Calculated properties

formula; system; method; remark; result
a-InGaZnO (In:Ga:Zn = 1:3:2); "O atom (bonded to 3 Ga; 2.81 Å from the defect) at an O vacancy holding one H (charge -1; as H on metal; the missing O was bonded to 1 In and 2 Ga; nearest metals Ga at 1.8 Å, Ga at 2.0 Å, Ga at 2.8 Å, In at 3.0 Å and Zn at 3.3 Å)"; HSE06 on r²SCAN geometries; "such values missed their lab check; a learned potential made the glass; metals trap two of the electrons, and in HSE06 such forms are almost never as stable as charge +1; includes a lasting rearrangement of the glass"; quadrupole coupling C_Q of ¹⁷O 5.25 MHz
gas-phase reaction CH3Cl → CH3 + Cl; -; CCSD(T)//PBE0-D3(BJ); -; bond dissociation enthalpy at 298 K 342.1 kJ/mol
tetragonal (P42/nmc) HfO2 with Ce on 6.25% of the cation sites, with the dopants filling adjacent cation planes in turn, normal to the polar phase's b axis; stress-free, Hf30Ce2O64 cell; r2SCAN; "the same calculation in r2SCAN+rVV10 missed its lab check; functionals disagree widely"; "mean static permittivity (at fixed strain) 130.3; lowest principal static permittivity (at fixed strain) 18.3; middle principal static permittivity (at fixed strain) 179.4; highest principal static permittivity (at fixed strain) 193.2"
dissociative (e,2e) ionization of gas-phase MoF₅(OH) to OH⁺ and neutral MoF₅; -; ωB97M-V//ωB97X-D3(BJ); not checked against measurements; thermochemical threshold energy at 0 K 15.62 eV